Simulation summary

crystal  symmetry  functional  formation energy [eV/atom]
Tl2GaTa3O10  P1  r2SCAN  -2.5
TlLuTa2O8  C2  r2SCAN  -2.8
V2OSe2  I4/mmm  r2SCAN  -1.5
Ba2YFe3O8  P4/mmm  r2SCAN  -2.5
CsFeO2  I-42d  PBE0  -1.8
SrCd2I6  P-31m  r²SCAN+rVV10  -1.1
ZrNbAl4  F-43m  r2SCAN  -0.5
VTcCl6  P-1  r²SCAN+U+rVV10  -1.2